{"compound": "beta-BaVSi2O7", "system": "(1 0 3) surface, top layer O, then O, O and BaSiO, from the bulk band edges", "method": "DFT-HSE06", "ionization energy [eV]": 7.5}
{"compound": "monoclinic AgCuIn2Te2Se2", "space_group": "C2", "system": "(1 1 -1) surface, top layer Se, then In, from the bulk band edges", "method": "DFT-HSE06", "ionization energy [eV]": 5.6}
{"compound": "α-Zn2V2O7", "system": "(1 1 -1) surface, top layer O, then O and ZnO, from the bulk band edges", "method": "DFT-HSE06", "ionization energy [eV]": 8.2}
{"compound": "monoclinic RuAsTe", "space_group": "P21/c", "system": "(0 0 1) surface, top layer Te, then As, from the bulk band edges", "method": "DFT-HSE06", "ionization energy [eV]": 5.4}
{"compound": "monoclinic NaNd2OsO6", "space_group": "P21/c", "system": "(0 0 1) surface, top layer a half-occupied layer of Nd, then O, O, O, NaOs, O, O, O, 2 Nd and O, from the bulk band edges", "method": "DFT-r2SCAN", "remark": "4f levels left out", "ionization energy [eV]": 2.9}
{"compound": "monoclinic InGaBr4", "space_group": "P2/c", "system": "(0 1 0) surface, top layer 2 Br, then In, from the bulk band edges", "method": "r2SCAN+rVV10", "ionization energy [eV]": 6.8}
{"compound": "tetragonal Cs3CdCl5", "space_group": "I4/mcm", "system": "(1 0 1) surface, top layer a half-occupied layer of Cl, then Cs, from the bulk band edges", "method": "r2SCAN+rVV10", "ionization energy [eV]": 6.7}
{"compound": "PbFe2(AsO4)2(OH)2", "space_group": "C2/m", "system": "(001) surface, ending in half a plane of PbO2 over As, from the bulk band edges", "method": "r2SCAN+U", "ionization energy [eV]": 7.0}